unsupported 6-cation-layer Hf₀.₅Zr₀.₅O₂ (010) slab cleaved from the antipolar Pbca phase, indices for lattice parameters 10.0, 5.2 and 5.1 Å, cation planes alternately Hf and Zr, ε_biaxial = -3%, pristine surfaces; PBEsol on r2SCAN+rVV10 geometries (remark: not checked against measurements); unsigned vacuum potential jump ΔV_vac between opposite faces 0.01 eV